First-principles data

r2SCAN+U shifted to the HSE06 gap gives tetragonal AlCrNbO6 (aluminum chromium niobium oxide) (space group P42nm, tetragonal) a calculated excess of the optical onset over the energy gap of 0.02 eV, an energy at which direct absorption first reaches 10 per micrometre of 2.12 eV, a coefficient of direct absorption for 589 nm light of 9.1 per μm and a photovoltaic efficiency limit of a 0.5 μm film from direct optical transitions of 28.9 %.
r2SCAN shifted to the HSE06 gap+SOC gives RbPbI2F (space group P4/mmm) a calculated excess of the optical onset over the energy gap of 0.07 eV, an energy at which direct absorption first reaches 10 per micrometre of 2.34 eV, a coefficient of direct absorption for 589 nm light of 6.7 per μm and a photovoltaic efficiency limit of a 0.5 μm film from direct optical transitions of 29.4 %.